{"compound": "MnFeBr4", "space_group": "R-3m", "method": "r2SCAN+rVV10", "spin polarisation in the vicinity of the Fermi level [%]": -99.99, "largest on-site spin moment [μ_B]": 4.597}
{"compound": "HgTeSe2", "system": "antimony-for-selenium substitution in a sheet, substitution level 1/24", "method": "DFT-HSE06", "remark": "doubtful", "ionization potential (IP) [eV]": 5.9}
{"compound": "La4Sc", "system": "(110) film, about 8 Å thick ({100} on the underlying cubic axes), with Y for the outermost La", "method": "DFT-PBEsol", "workfunction [eV]": 2.9}
{"compound": "monoclinic CoCuAl(100)", "space_group": "P2_1/m", "system": "3.8-Å-thick slab", "method": "HSE03", "magnetization M [μ_B/atom]": 0.6}